With DFT (r2SCAN), we obtain for Ca2PbSiN4 (space group I-42m) a net moment of 0.00 μB per atom.